First-principles data

With r2SCAN+rVV10, we obtain for the band of the torsion of OH bonded to Si (one mode per cell) at the reacting site before the step O-Mo(NMe2)3* → O-MoH(NMe2)2* + MeN=CH2 (earlier: Mo(NMe2)4 binds at O-H and loses NMe2 as HNMe2) on α-cristobalite SiO2(101) with a single-silanol density of 4.9 nm⁻² (A_cell = 1.6 nm²) (remark: such values missed their lab check in r2SCAN+rVV10) a harmonic wavenumber of 864 cm-1 and a harmonic wavenumber with D in place of H of 629 cm-1.